Simulation summary

At the r²SCAN+rVV10 level, LiIO2F2 (No. 63) shows a magnetic moment of 0.00 Bohr magnetons per atom.

According to r²SCAN+rVV10, the barium magnesium aluminum iodide BaMgAlI7 (No. 1) has a ΔEf of -1.23 eV/atom.

At the r2SCAN level, BiNbS2 (R3m) shows a density ρ of 6.93 g/cm^3, a formation energy with respect to competing phases of 52 meV per atom, a cohesive energy per atom of 4.57 eV/atom and a N(EF) of 0.30 per eV per atom.

According to HSE06, of the electrons alone, at long wavelengths, the potassium fluoride KF3 (No. 166) has a n_max − n_min of 0.457 and a RI of 1.396.

At the r2SCAN level, the titanium tungsten carbide TiWC2 (No. 194) shows a theoretical electronic band gap of 0.00 eV.

At the r2SCAN level, Hf2S (P63/mmc) shows a total solar absorptance of a smooth, flat surface of 48 %, a −Re(ε)/Im(ε) at a wavelength of 633 nm of 0.00, a R at 633 nm of 50 %, a daylight transmittance at a film thickness of 10 nm of 33 %, a reflectance contrast between polarisations at 633 nm of 4 points and an average interband ε2 from 800 to 2500 nm of 26.1.

According to r²SCAN, from the optical spectrum, ordered Mg1.5Hg0.5Pd (No. 123) has an intraband plasma frequency of 7.24 eV.

At the r²SCAN+D4 level, BiLi2SeBr3 (No. 160) shows a ΔEf of -1.24 eV/atom.

According to r²SCAN, from the optical spectrum, ScNiSi2 (Cmcm) has an intraband plasma frequency of 4.59 eV.

At the PBE, from the optical spectrum level, B2 CdCa (No. 221) (wavelength: 250, thickness: 10) shows an intraband plasma frequency of 6.03 eV.

At the r2SCAN level, BaLa2PdO5 (P4/mbm) shows an electronic contribution to the dielectric constant of 5.24, a lowest zone-center optical phonon frequency of 74 cm^-1, a wavenumber of the highest vibrational mode at the Brillouin zone center with TO–LO splitting of 662 cm^-1 and an average polar-mode frequency ⟨ω⟩ of 113 cm^-1.

At the r²SCAN+rVV10 with independent particles and G0W0's gap, at long wavelengths level, NaNbTe2 (P-6m2) shows a zero-frequency birefringence at the independent-particle level of 0.819 and a zero-frequency IPA refractive index n(0) of 3.68.

At the HSE06 level, BaSb2O6 (No. 162) shows a theoretical minimum direct band gap of 5.01 eV, a density ρ of 5.58 g/cm^3 and a formation energy with respect to competing phases of -181 meV per atom.

At the r2SCAN level, LaCuAl3 (I4mm) shows a density ρ of 4.80 g/cm^3, a formation energy with respect to competing phases of -31 meV per atom, a cohesive energy per atom of 4.23 eV/atom and a N(EF) of 0.27 per eV per atom.

According to r2SCAN, L21 GaVRu2 has a phonon-limited resistivity at room temperature along the most conductive direction (r2SCAN) of 24.29 uOhm cm, a resistivity anisotropy ρ_max/ρ_min (r2SCAN) of 1, a ρph(77 K) from Ziman's formula with r2SCAN of 2.84 uOhm cm, a phonon-limited temperature coefficient of resistivity α (r2SCAN, 300 K) of 0.38 % per K, a Drude momentum relaxation time at room temperature calculated with r²SCAN of 44.2 fs and a r2SCAN plasma frequency of 2.13 eV.

According to r2SCAN, RaPt2O4 (I41/a) has a density ρ of 10.32 g/cm^3, a formation energy with respect to competing phases of 2 meV per atom, a cohesive energy per atom of 4.79 eV/atom and a N(EF) of 0.17 per eV per atom.